First-principles data

r²SCAN+D3(BJ) predicts that Te(Se) (next to 3 Hf) in Hf₃ZrS₄Se₄ (#10) (1 out of 8) has a unit cell dimension a of 6.430 Å, a unit-cell parameter b of 3.713 Å, a length of lattice vector c of 12.36 Å, an avg. dopant–NN distance (3 neighbors) of 2.864 Å and a relative change in volume per atom of 2.171 %. r²SCAN+SOC predicts that B(C) (next to 2 Ta and 4 Ti) in titanium tantalum carbide Ti₅Ta₃C₄ (#8) (1 out of 8) has a D(E) averaged from about 0.4 eV below to about 0.4 eV above E_F of 0.565 states/eV per atom. DFT (r2SCAN) gives a (110) slab of Sc₃Pd₂Zn intermetallic (#123) (9.3 Å thick) a workfunction of 3.61 eV. optB88-vdW predicts that v(Ir)⁰ in Ti₂Ir₂In intermetallic (#127) (40-atom cell, chemical potentials of the pure elements) (remark: doubtful: it includes the strain energy of another functional's geometry) has an energy of formation of 2.22 eV. DFT (r2SCAN) predicts that Na3Cu3P2Se7S (P1) has a computed energy gap of 1.33 eV. DFT-PBEsol gives a neutral H interstitial in BaZn2Ga6 (P4/mmm) (36-atom cell) a D(E) averaged from about 0.4 eV below to about 0.4 eV above E_F of 0.328 states/eV per atom. DFT-PBEsol gives a (100) slab of LiCaBi intermetallic (#62) (15.4 Å thick) a surface energy σ of 0.91 J/m^2. PET-OMat-S (machine-learned potential) predicts that the (010) surface of Ba2PtSi (Amm2) (10.1 Å film) has a surface energy σ of 0.46 J/m^2. DFT (r2SCAN) predicts that Hf(Zr) in C15 ZrCo₂ (#227) (1 out of 8) has a D(E) averaged from about 0.4 eV below to about 0.4 eV above E_F of 1.203 states/eV per atom. HISS predicts that a (010)-oriented Zr₃C₂O surface (#12) (4.9 Å thick) has a computed energy gap of 0.00 eV. DFT (r2SCAN) predicts that a (110) slab of Ti₃VFe₄ intermetallic (#123) (6.1 Å thick) (remark: doubtful: it includes the strain energy of another functional's geometry) has a surface energy σ of 2.48 J/m^2. hybrid DFT (HSE06) predicts that Mg4CdHgZn2Se8 (Pm) has a volume per atom of 26.2 Å3/atom.